Calculated properties

formula & space group & case & functional & remark & result \\
\hline
ZrCu3 & P63/mmc & (0001) surface, 6.3 Å film & r2SCAN+SOC & - & surface energy 1.89 J/m2 \\
ThZn4 & I4/mmm, No. 139 & (100) face, 4.2 Å thick film & r2SCAN+SOC & - & work function 4.20 eV \\
TaSn2SSe5 & Cm & neutral F interstitial, 27-atom cell, from the pure elements & r2SCAN+D3(BJ) & - & defect formation energy -1.69 eV \\
HfPdSi & P-62m, No. 189 & (10-10) face, 13.2 Å thick film & HSE & - & density of states within about 0.2 eV of the Fermi level 0.226 states/eV per atom \\
La2ZrPd9 & P4/mmm, No. 123 & - & SG4 & - & density of states within about 0.4 eV of the Fermi level 0.244 states/eV per atom \\
Sr2CdO3 & Imm2 & neutral Cd interstitial, 30-atom cell, from the pure elements & r²SCAN & - & defect formation energy 3.35 eV \\
SrS2 & C2/c & (010) surface, 6.7 Å film & HSE & - & surface energy 0.75 J/m2 \\
Ba2Ir2BGe2 & C2/m, No. 12 & (010) face, 6.4 Å thick film & r²SCAN & - & mean distance to the nearest neighbour 2.402 Å; distance between the film's outermost nuclei 4.586 Å; shortest distance between two atoms 1.920 Å \\
Sc3AuO6 & P-1, No. 2 & (100) face, 9.6 Å thick film & MACE-MPA-0 (machine-learned potential) & - & surface energy 1.31 J/m2 \\
Sr2PtIn6 & P-3m1 & (0001) surface, 12.6 Å film & HSE & doubtful: it includes the strain energy of another functional's geometry & surface energy 0.75 J/m2 \\
Li4ZnCdGe2S8 & Amm2, No. 38 & - & r2SCANh & doubtful: it includes the strain energy of another functional's geometry & energy of mixing from Li2CdGeS4 and Li2ZnGeS4 in the I-42m structure 5.579 meV/atom \\
Ba2Si3O8 & P21/c & (001) surface, 13.9 Å film & PBEsol+D3(BJ) & doubtful: it includes the strain energy of another functional's geometry & surface energy 1.28 J/m2 \\
LaAuS2 & C2/m, No. 12 & - & PBEsol+D3(BJ) & - & theoretical band gap 1.46 eV \\
ScPd2Cu & P4/mmm & Co substituting for Cu, 1 in 8 & r2SCAN+rVV10 & - & substitution energy 0.40 eV \\
BaW4O12 & Im-3m & - & HSE03 & doubtful: the k-mesh, or the interpolation on it, may be too coarse & density of states within about 0.4 eV of the Fermi level 0.148 states/eV per atom \\
VIrGa & P-62m, No. 189 & (10-10) face, 6.2 Å thick film & HISS & - & spin polarisation near the Fermi level -17.83 %; largest spin moment on one atom 2.415 μB \\